Computed values

Task: estimate the HSE06 result for PdSeO4 (C2/c).
Answer: magnetization M 0.0 μB/atom

Q: What does r²SCANh give for rhombohedral Y2CS (R-3m, no. 166)?
A: The magnetization M is 0.0 μB/atom.

Task: estimate the r²SCAN+rVV10 result for rhombohedral niobium nitride Nb3N2 (R-3c, no. 167).
Answer: magnetization M 0.0 μB/atom

Q: What does r²SCAN give for monoclinic Sc6Se2S3 (C2/m, no. 12)?
A: The magnetization M is 0.0 μB/atom.

Q: What does HSE06 give for Bi4ZnO9 (P2/c)?
A: The magnetization M is 0.0 μB/atom.

Task: estimate the r²SCAN+rVV10 result for TaSe4 (C2/c).
Answer: magnetization M 0.0 μB/atom

Task: estimate the r²SCAN result for tetragonal strontium zirconium titanium oxide Sr4ZrTi3O12 (I4mm, no. 107).
Answer: magnetization M 0.0 μB/atom

Task: estimate the r²SCAN result for tetragonal CaSc4Rh5 intermetallic (P4/mmm, no. 123).
Answer: magnetization M 0.0 μB/atom

Q: What does r²SCAN give for orthorhombic hafnium zirconium nitride Hf6Zr3N (Cmc2_1, no. 36)?
A: The magnetization M is 0.0 μB/atom.

Task: estimate the r²SCAN result for monoclinic La2BC (C2/m, no. 12).
Answer: magnetization M 0.0 μB/atom

Task: estimate the r²SCAN result for SrLaGaO4 (P212121).
Answer: magnetization M 0.0 μB/atom

Task: estimate the r²SCAN+rVV10 result for orthorhombic CuPtSbS3 (P2_12_12_1, no. 19).
Answer: magnetization M 0.0 μB/atom

Task: estimate the r²SCAN result for hexagonal Hf6NiBi2 intermetallic (P-62m, no. 189).
Answer: magnetization M 0.0 μB/atom

Q: What does r²SCAN+rVV10 give for NbMoC (Fdd2)?
A: The magnetization M is 0.0 μB/atom.

Q: What does r²SCAN give for Ti5Ru (C2/m)?
A: The magnetization M is 0.0 μB/atom.

Q: What does HSE06 give for orthorhombic Ba2Sr2CaTi5O15 (Amm2, no. 38)?
A: The magnetization M is 0.0 μB/atom.